First-principles data

When Sc2ZrO4F2 (Pbca) is calculated with r2SCAN+rVV10, the modulus of elasticity in shear is 84 GPa and the Young's modulus E is 221 GPa.
When CoAlB3O7(OH) (Cmce) is calculated with HSE06, the calculated Eg^dir is 3.81 eV.
We ran r2SCAN+U on Cu3NiO6 (R-3m) and found that its V/N is 14 Å^3/atom.
When Hf2ON2 (R-3m) is calculated with HSE06, the V/N is 15 Å^3/atom.
When TbFe2Al2B (P4/mmm) is calculated with r²SCAN (remark: 4f levels left out), the calculated VBM–CBM gap is 0.0 eV.
When Li4RhBeH4 (P4mm) is calculated with r²SCAN, the V/N is 8 Å^3/atom.
We ran r2SCAN+rVV10 on PdZrF8 (P42/m) and found that its calculated Eg^dir is 0.87 eV.
When SrPt (Cmcm) is calculated with r²SCAN, the enthalpy of formation is -0.9 eV atom⁻¹.
When CuWO3 (P-4) is calculated with r²SCAN, the net magnetic moment μ is 0.0 μB/atom.
We ran r²SCAN on VCrAl4 (C2) and found that its enthalpy of formation is -0.1 eV atom⁻¹.
We ran r2SCAN+DMFT at 600 K with a fixed double counting on Ti7Mn8Sn5 (P4/m) and found that its magnetic-ion contribution to the states at the poorer edge of the DMFT gap (0 if there is no gap or a wide band sets it) is 0.00 %.
When a (100) slab of paratellurite (TeO2) is calculated with r²SCAN, the surface energy σ is 0.5 J m⁻².
We ran r²SCAN on TiMnRuGe (I-4m2) and found that its enthalpy of formation is -0.5 eV atom⁻¹.
When CmPS3 (I-42m) is calculated with r2SCAN+rVV10, the enthalpy of formation is -1.1 eV atom⁻¹.
We ran r2SCAN+U on NaMg5Ni2O8 (R-3m) and found that its crystallographic density Dx is 4.28 g cm⁻³, its decomposition energy (negative if stable) is 30 meV/atom and its electronic DOS g(EF) is 0.23 per eV per atom.
When Y2CoTi2N5 (P-1) is calculated with r²SCAN, the decomposition energy (negative if stable) is 40 meV/atom and the electronic DOS g(EF) is 0.08 per eV per atom.
We ran PBEsol on Fe2TaSi (Fm-3m) (compare: mixture) and found that its volume V from the PBE functional revised for solids (PBEsol) is 12.10 Å^3/atom, its formation energy calculated with the PBEsol functional is -0.486 eV atom⁻¹ and its largest magnetic moment on any atom in GGA-PBEsol is 0.81 Bohr magnetons.
We ran HSE06 on Bi2HgB8N8 (R-3m) and found that its calculated VBM–CBM gap is 0.0 eV.
When Y2MgTe4 (Imma) (NSP calculation) is calculated with r2SCAN+rVV10, the crystallographic density Dx is 5.32 g cm⁻³ and the cohesive energy of the solid is 4.39 eV atom⁻¹.
When MgSn3As2Br2 (R-3m) is calculated with r2SCAN+rVV10, the enthalpy of formation is -0.6 eV atom⁻¹.
When Ba3Zn2O5 (C2/c) is calculated with r²SCAN, the enthalpy of formation is -2.4 eV atom⁻¹.
When BeTa2O6 (R32) is calculated with r²SCAN, the net magnetic moment μ is 0.0 μB/atom.
We ran HSE06 on K2GeSiB6 (R3m) and found that its calculated Eg^dir is 3.29 eV.
We ran r2SCAN+rVV10 on BiCu3O4 (Pbcm) and found that its V/N is 13 Å^3/atom.